When a (001)-oriented surface of tetragonal AsCuIn2Se2 (I-4m2) (outermost layer half a plane of Cu, subsurface Se) is calculated with r2SCAN+rVV10, the outward relaxation of surface Cu atoms relative to the slab center is -1.18 angstrom.